Simulation summary

SevenNet-0 (machine-learned potential) run on Au2CoSc3 (P4/mmm, No. 123) finished: energy of formation = -0.68 eV/atom
OFR2 run on In6NP4As (P3m1) finished: energy of formation = -0.19 eV/atom